Computed values

Compound & Symmetry & Method & Remark & Largest local moment [μB] & Magnetisation μ$_{0M}$ [T] & Absolute DOS spin polarization at E$_F$ [%] & Energy by which FM order is favored over the best competing order [meV per magnetic atom] \\
\hline
BaNb$_2$V$_2$O$_{10}$ & R$\bar{3}$m, rhombohedral & r²SCAN & the magnetic order is undecided & 0.49 & 0.10 & 98 & 0.0 \\